Relaxed structures from a DFT study of the etch step (*O)2Si(OH)2 + H2O(g) → (*O)Si(OH)3 + *OH (H2O breaking the Si-O back bond, with a neighbouring group of the surface as the proton's relay; once the site has reacted with 1 H2O) on amorphous SiO2 with 1.4 free OH per nm²

They can include metastable forms, forms that only their symmetry keeps from distorting, and reference structures, such as a clean host or a free molecule. Many lattices were held, and may come from another functional. Learned potentials proposed many of the starting structures, and made any amorphous part.

A slab (12 H, 60 O and 29 Si atoms), relaxed in r2SCAN+rVV10 with the first 34 atoms held:
101
Lattice="12.0481 0 0 -0.1842 12.0409 0 0 0 25" pbc="T T F"
H 6.495 8.504 6
H 1.397 2.37 6.221
H 5.891 4.253 6.189
H 11.44 11.547 6.235
O 0.269 11.591 6.618
O 0.771 2.226 6.933
O 8.161 3.645 7.092
H 10.633 4.226 7.212
Si 6.606 3.958 7.436
Si 6.571 8.685 7.449
Si 0.771 0.764 7.654
O 7.192 10.182 7.744
H 2.94 4.14 7.884
Si 9.444 3.98 8.027
O 5.941 2.668 8.148
O 7.549 7.546 8.092
O 5.076 8.57 8.086
O 2.237 0.405 8.21
O 6.488 5.182 8.481
O 9.145 0.083 8.704
O 11.695 0.874 8.784
O 9.067 5.368 8.81
O 3.884 10.753 8.875
O 9.703 2.679 8.951
Si 7.654 6.183 8.968
Si 7.948 10.878 9.001
Si 3.326 0.06 9.347
Si 10.2 1.178 9.301
Si 4.285 9.267 9.312
O 8.806 9.659 9.647
O 2.968 8.441 9.835
O 6.863 11.426 10.101
O 5.329 9.28 10.562
O 2.308 11.819 10.685
Si 2.916 4.27 9.361
O 2.924 5.87 9.495
O 4.484 1.154 9.656
Si 5.337 2.531 9.663
O 4.304 3.72 9.99
O 1.704 3.589 10.235
O 7.368 6.46 10.532
Si 2.842 7.025 10.595
O 6.507 2.69 10.8
O 10.322 1.023 10.883
Si 9.248 9.525 11.227
O 1.43 6.821 11.368
O 4.166 7.02 11.555
O 9.068 3.164 11.719
O 10.715 10.025 11.665
Si 7.096 11.533 11.674
Si 1.305 3.264 11.797
O 9.038 8.009 11.776
O 11.745 3.027 11.922
Si 4.991 8.39 11.899
Si 10.364 2.19 12.009
Si 7.592 2.534 11.998
Si 7.687 7.104 11.971
O 8.215 10.448 12.036
O 7.866 0.932 12.096
Si 2.079 0.259 12.196
O 2.084 1.901 12.266
O 6.438 8.01 12.484
O 0.38 11.829 12.548
O 5.812 11.377 12.625
O 1.694 4.584 12.703
Si 1.246 6.162 12.853
O 4.044 9.235 12.871
Si 11.448 10.618 13.009
O 7.933 6.03 13.139
O 2.915 11.618 13.279
O 10.159 1.379 13.375
O 7.169 2.977 13.5
O 11.817 6.23 13.512
O 0.365 9.411 13.513
H 9.844 7.824 13.593
O 2.105 7.228 13.763
Si 3.609 10.314 13.989
O 10.316 11.118 14.12
Si 9.31 0.248 14.236
Si 6.136 11.569 14.236
O 7.756 11.296 14.37
O 9.964 7.725 14.549
Si 1.375 8.537 14.462
Si 7.446 6.077 14.709
O 6.075 1.023 14.78
Si 7.234 2.151 14.926
O 5.956 5.407 14.888
H 5.217 6.02 14.943
O 4.937 10.678 14.871
Si 11.294 6.861 14.957
O 2.536 9.554 14.952
O 8.66 1.413 15.254
O 7.323 7.581 15.288
H 8.162 8.064 15.294
O 8.489 5.128 15.521
O 0.402 7.859 15.561
H 6.196 3.805 15.929
H 8.073 4.399 16.024
H 10.097 5.383 15.999
O 10.996 5.766 16.077
O 6.877 3.144 16.155

A slab (12 H, 60 O and 29 Si atoms), relaxed in r2SCAN+rVV10 with the first 34 atoms held:
101
Lattice="12.0481 0 0 -0.1842 12.0409 0 0 0 25" pbc="T T F"
H 6.495 8.504 6
H 1.397 2.37 6.221
H 5.891 4.253 6.189
H 11.44 11.547 6.235
O 0.269 11.591 6.618
O 0.771 2.226 6.933
O 8.161 3.645 7.092
H 10.633 4.226 7.212
Si 6.606 3.958 7.436
Si 6.571 8.685 7.449
Si 0.771 0.764 7.654
O 7.192 10.182 7.744
H 2.94 4.14 7.884
Si 9.444 3.98 8.027
O 5.941 2.668 8.148
O 7.549 7.546 8.092
O 5.076 8.57 8.086
O 2.237 0.405 8.21
O 6.488 5.182 8.481
O 9.145 0.083 8.704
O 11.695 0.874 8.784
O 9.067 5.368 8.81
O 3.884 10.753 8.875
O 9.703 2.679 8.951
Si 7.654 6.183 8.968
Si 7.948 10.878 9.001
Si 3.326 0.06 9.347
Si 10.2 1.178 9.301
Si 4.285 9.267 9.312
O 8.806 9.659 9.647
O 2.968 8.441 9.835
O 6.863 11.426 10.101
O 5.329 9.28 10.562
O 2.308 11.819 10.685
Si 2.921 4.268 9.363
O 2.926 5.868 9.49
O 4.483 1.154 9.655
Si 5.341 2.527 9.666
O 4.309 3.718 9.993
O 1.712 3.591 10.248
O 7.33 6.437 10.527
Si 2.85 7.022 10.59
O 6.501 2.671 10.818
O 10.313 1.017 10.882
Si 9.256 9.507 11.222
O 1.435 6.819 11.36
O 4.181 7.009 11.539
O 9.056 3.153 11.741
O 9.047 7.978 11.675
O 10.719 10.024 11.659
Si 7.102 11.519 11.675
Si 1.291 3.258 11.8
O 11.732 3.022 11.912
Si 7.723 7.094 11.943
Si 5.01 8.372 11.893
Si 10.356 2.178 12.011
Si 7.582 2.521 12.025
O 8.214 10.427 12.036
O 7.869 0.919 12.123
Si 2.076 0.247 12.199
O 2.07 1.895 12.278
O 6.467 8.007 12.488
O 5.811 11.376 12.624
O 0.384 11.808 12.559
O 1.641 4.585 12.721
Si 1.22 6.173 12.842
O 4.062 9.21 12.876
Si 11.441 10.597 13.012
O 7.959 6.012 13.111
O 2.924 11.601 13.275
O 10.18 1.362 13.374
O 7.145 2.975 13.524
O 11.778 6.279 13.488
O 0.372 9.403 13.524
O 2.088 7.216 13.762
Si 3.62 10.296 13.982
O 10.315 11.105 14.123
Si 9.309 0.233 14.225
Si 6.139 11.573 14.234
H 5.559 4.73 14.369
O 7.752 11.272 14.371
O 9.977 7.903 14.518
Si 1.384 8.529 14.463
O 5.765 5.631 14.631
Si 7.312 6.086 14.62
O 6.072 1.012 14.799
H 6.852 8.276 14.752
Si 11.222 6.975 14.874
O 4.958 10.647 14.863
Si 7.224 2.149 14.975
H 9.122 7.959 14.985
O 2.549 9.539 14.955
O 8.665 1.395 15.233
O 7.392 7.619 15.206
O 8.195 5.184 15.63
O 0.393 7.84 15.557
H 9.151 5.349 15.777
O 10.756 5.814 15.932
O 6.786 3.067 16.202
H 7.301 3.893 16.297
H 11.423 5.293 16.386

A slab (12 H, 60 O and 29 Si atoms), relaxed in r2SCAN+rVV10 with the first 34 atoms held:
101
Lattice="12.0481 0 0 -0.1842 12.0409 0 0 0 25" pbc="T T F"
H 6.495 8.504 6
H 1.397 2.37 6.221
H 5.891 4.253 6.189
H 11.44 11.547 6.235
O 0.269 11.591 6.618
O 0.771 2.226 6.933
O 8.161 3.645 7.092
H 10.633 4.226 7.212
Si 6.606 3.958 7.436
Si 6.571 8.685 7.449
Si 0.771 0.764 7.654
O 7.192 10.182 7.744
H 2.94 4.14 7.884
Si 9.444 3.98 8.027
O 5.941 2.668 8.148
O 7.549 7.546 8.092
O 5.076 8.57 8.086
O 2.237 0.405 8.21
O 6.488 5.182 8.481
O 9.145 0.083 8.704
O 11.695 0.874 8.784
O 9.067 5.368 8.81
O 3.884 10.753 8.875
O 9.703 2.679 8.951
Si 7.654 6.183 8.968
Si 7.948 10.878 9.001
Si 3.326 0.06 9.347
Si 10.2 1.178 9.301
Si 4.285 9.267 9.312
O 8.806 9.659 9.647
O 2.968 8.441 9.835
O 6.863 11.426 10.101
O 5.329 9.28 10.562
O 2.308 11.819 10.685
Si 2.921 4.27 9.362
O 2.939 5.87 9.496
O 4.485 1.152 9.654
Si 5.338 2.527 9.661
O 4.308 3.717 9.996
O 1.71 3.593 10.24
O 7.327 6.436 10.531
Si 2.84 7.024 10.595
O 6.508 2.676 10.801
O 10.325 1.021 10.883
Si 9.246 9.503 11.228
O 1.427 6.817 11.356
O 4.17 7.018 11.558
O 9.071 3.161 11.712
O 9.031 7.975 11.687
O 10.705 10.028 11.667
Si 7.102 11.522 11.673
Si 1.303 3.269 11.8
O 11.744 3.03 11.915
Si 4.996 8.39 11.896
Si 10.369 2.189 12.006
Si 7.602 2.522 11.989
Si 7.706 7.095 11.952
O 8.193 10.412 12.042
O 7.883 0.921 12.098
Si 2.068 0.256 12.196
O 2.078 1.901 12.27
O 6.446 8.008 12.496
O 0.371 11.824 12.548
O 5.806 11.403 12.618
O 1.677 4.594 12.707
Si 1.221 6.176 12.849
O 4.064 9.237 12.878
Si 11.44 10.604 13.012
O 7.879 6.008 13.128
O 2.912 11.615 13.278
O 10.163 1.388 13.377
O 7.173 2.976 13.489
O 11.795 6.266 13.5
O 0.381 9.425 13.522
O 2.101 7.233 13.746
H 5.307 5.368 14.045
Si 3.605 10.314 13.99
O 10.309 11.121 14.123
Si 9.312 0.252 14.23
Si 6.128 11.598 14.227
O 7.744 11.309 14.367
O 9.989 7.788 14.519
Si 1.376 8.531 14.466
Si 7.352 6.119 14.676
H 6.869 8.299 14.67
O 6.068 1.047 14.786
O 5.876 5.417 14.818
Si 7.244 2.161 14.922
Si 11.263 6.888 14.947
O 4.947 10.681 14.863
O 2.547 9.545 14.957
H 9.292 8.019 15.147
O 7.336 7.659 15.217
O 8.662 1.418 15.251
O 0.41 7.846 15.562
O 8.344 5.342 15.693
H 6.172 3.784 15.935
H 10.054 5.44 16.03
O 10.982 5.74 16.029
O 6.902 3.172 16.141
H 7.987 4.507 16.06
